Formula & Symmetry & System & Theory & Remark & Result & experimental value \\
\hline
Ti-Nb-Co-Cu compound TiNbCo2Cu & Pmc21, No. 26 & - & optPBE-vdW & - & density of states N(E) averaged over approximately EF ± 0.4 eV 0.863 states/eV per atom & - \\
Ti-Mn-W-Co compound Ti8MnWCo2 & C2/m, No. 12 & - & vdW-DF-cx & - & density of states N(E) averaged over approximately EF ± 0.4 eV 1.349 states/eV per atom & - \\
TaMo3S7Se & Cm, No. 8 & - & r2SCAN+SOC & - & density of states N(E) averaged over approximately EF ± 0.4 eV 0.252 states/eV per atom & - \\
Mn4P3 & C2/m & - & DFT (PBEsol) & doubtful: the run may have ended in a false, metastable or unconverged electronic or spin state & density of states N(E) averaged over approximately EF ± 0.4 eV 0.925 states/eV per atom; spin polarisation near the Fermi level -3.99 %; maximum site-projected spin moment 1.952 Bohr magnetons & - \\
ZrTi3Co2Ni2Ge4 & Pm, No. 6 & - & r2SCAN meta-GGA & - & density of states N(E) averaged over approximately EF ± 0.4 eV 0.688 states/eV per atom & - \\
CoAuInSb (cobalt gold indium antimonide) & Pm, No. 6 & Pm-ordered, unlike-pair fraction 50% & r2SCAN meta-GGA & - & density of states N(E) averaged over approximately EF ± 0.4 eV 0.577 states/eV per atom; ΔE relative to the Pmn21 configuration 0.003 meV/atom & - \\
WSi2 (tungsten disilicide) & Pnma, No. 62 & - & optB88-vdW & - & density of states N(E) averaged over approximately EF ± 0.4 eV 0.103 states/eV per atom & - \\
IrPtRh4Ni2Al8 & Imm2, No. 44 & -4.5% strain applied along the [001] axis & AM05 & - & density of states N(E) averaged over approximately EF ± 0.4 eV 0.371 states/eV per atom & - \\
Zr-Ta-Mn compound Zr3TaMn8 & R3m, No. 160 & ISPIN = 1 & r2SCAN meta-GGA & - & density of states N(E) averaged over approximately EF ± 0.4 eV 1.353 states/eV per atom & - \\
Fe-Al-Pb compound Fe14AlPb & Cmmm, No. 65 & using the Fe14AlGe cell parameters & DFT (PBEsol) & - & density of states N(E) averaged over approximately EF ± 0.4 eV 0.968 states/eV per atom; spin polarisation near the Fermi level 8.65 %; polycrystalline shear modulus in the Voigt-Reuss-Hill approximation 101.5 GPa; VRH Young's modulus 264.3 GPa; maximum site-projected spin moment 2.268 Bohr magnetons; Hill-averaged Poisson ratio 0.302 & - \\
W-Nb compound WNb10 & C2/m, No. 12 & - & HSE06 hybrid DFT & - & density of states N(E) averaged over approximately EF ± 0.4 eV 1.069 states/eV per atom & - \\
Ba-Ca-Zn compound BaCa2Zn11 & Immm, No. 71 & - & HISS & - & density of states N(E) averaged over approximately EF ± 0.4 eV 0.267 states/eV per atom & - \\
UPt4B & P6/mmm & +0.5% biaxial strain in the (11-20) plane & DFT-LDA & - & density of states N(E) averaged over approximately EF ± 0.4 eV 1.514 states/eV per atom; spin polarisation near the Fermi level 75.40 %; maximum site-projected spin moment 1.983 Bohr magnetons; average in-plane stress (σxx + σyy)/2 (tensile > 0) 2.339 GPa & - \\
TaCoSi & P-42m & - & TASK & - & density of states N(E) averaged over approximately EF ± 0.4 eV 0.282 states/eV per atom & - \\
USb2 & Pnma & - & PBEsol+SOC & - & density of states N(E) averaged over approximately EF ± 0.4 eV 1.877 states/eV per atom; maximum site-projected spin moment 1.648 Bohr magnetons; largest magnitude of the atomic orbital moment μL 2.397 Bohr magnetons & USb2 (ZrSiS type, P4/nmm): ordered moment 1.9 μB (for U) \\
L12 FePd3 & Pm-3m, No. 221 & magnetic ordering: ferromagnetic & rSCAN & - & density of states N(E) averaged over approximately EF ± 0.4 eV 0.700 states/eV per atom; spin polarisation near the Fermi level -43.99 %; maximum site-projected spin moment 3.445 Bohr magnetons & FePd3 (Cu3Au type, Pm-3m): ordered moment 2.86 μB (for Fe) \\
Sc-Zn-Al compound Sc6ZnAl5 & Cmmm, No. 65 & - & BEEF-vdW & - & density of states N(E) averaged over approximately EF ± 0.4 eV 0.526 states/eV per atom & - \\
Mn-Co-Ni compound MnCoNi2 & Pmmm, No. 47 & (001)-plane biaxial strain: -1.5% & DFT-LDA & - & density of states N(E) averaged over approximately EF ± 0.4 eV 1.388 states/eV per atom; maximum site-projected spin moment 2.438 Bohr magnetons & - \\
Zr8In4Cd3Ga & I4/mmm & -1.5% uniaxial strain along [001] & SCAN & - & density of states N(E) averaged over approximately EF ± 0.4 eV 0.672 states/eV per atom & - \\
BaFe4O7 (barium iron oxide) & P63/m, No. 176 & - & DFT (PBEsol) & not the ground state & density of states N(E) averaged over approximately EF ± 0.4 eV 0.704 states/eV per atom; spin polarisation near the Fermi level -57.05 %; maximum site-projected spin moment 3.384 Bohr magnetons & - \\
Sn4SSe6Te & P3m1 & - & r2SCAN meta-GGA & - & density of states N(E) averaged over approximately EF ± 0.4 eV 0.132 states/eV per atom & - \\
VSiC2 & P3m1, No. 156 & -1% strain applied along the [11-20] axis & DFT-LDA & - & density of states N(E) averaged over approximately EF ± 0.4 eV 0.387 states/eV per atom & - \\
Hf-Ag-Au compound Hf4Ag3Au5 & I4mm, No. 107 & using the Ti4Ag3Au5 cell parameters & r2SCAN meta-GGA & - & density of states N(E) averaged over approximately EF ± 0.4 eV 0.337 states/eV per atom & - \\
Al3Sb2As & Cmcm & -1.2% uniaxial strain along [001] & r2SCAN meta-GGA & - & density of states N(E) averaged over approximately EF ± 0.4 eV 0.277 states/eV per atom; strain energy 0.950 meV/atom; σ (uniaxial, tension positive) -1.250 GPa & - \\
NbTa3C2 (niobium tantalum carbide) & C2/m, No. 12 & - & SCAN & - & density of states N(E) averaged over approximately EF ± 0.4 eV 0.282 states/eV per atom & - \\
Ba2LuWO6 & P4/mmm & P4/mmm order with 67% unlike pairs & DFT (PBEsol) & - & density of states N(E) averaged over approximately EF ± 0.4 eV 0.292 states/eV per atom; ΔE relative to the Fm-3m configuration 49.12 meV/atom & - \\
Zr3Hf2TiGe2P & Ama2, No. 40 & - & DFT (PBEsol) & - & density of states N(E) averaged over approximately EF ± 0.4 eV 0.455 states/eV per atom; energy relative to the Amm2 ordering with 67% unlike pairs 3.780 meV/atom & - \\
alpha-Sr2CrO4 & - & up-up-down magnetic order & r2SCAN-L & - & density of states N(E) averaged over approximately EF ± 0.4 eV 0.452 states/eV per atom; spin polarisation near the Fermi level 23.28 %; maximum site-projected spin moment 1.988 Bohr magnetons & - \\
Ti2Ag & Cmmm & - & v2-sregTM & - & density of states N(E) averaged over approximately EF ± 0.4 eV 1.293 states/eV per atom; spin polarisation near the Fermi level 8.04 %; maximum site-projected spin moment 0.687 Bohr magnetons & - \\
VMo2O8 (vanadium molybdenum oxide) & P-3m1, No. 164 & - & r2SCAN meta-GGA & - & density of states N(E) averaged over approximately EF ± 0.4 eV 0.201 states/eV per atom; spin polarisation near the Fermi level 98.96 %; maximum site-projected spin moment 0.897 Bohr magnetons & - \\
SnPTe3 & P21/m, No. 11 & - & DFT (PBEsol) & - & density of states N(E) averaged over approximately EF ± 0.4 eV 0.365 states/eV per atom & - \\
Hf-Zr-Ru-Ir compound Hf3Zr3Ru4Ir2 & P4/mmm, No. 123 & - & HSEsol & - & density of states N(E) averaged over approximately EF ± 0.4 eV 0.380 states/eV per atom & - \\